Calculated properties

Within DFT (PBE), ilmenite-type MgSnO3 (space group R-3) is found to have a calculated Eg^dir of 2.784 eV.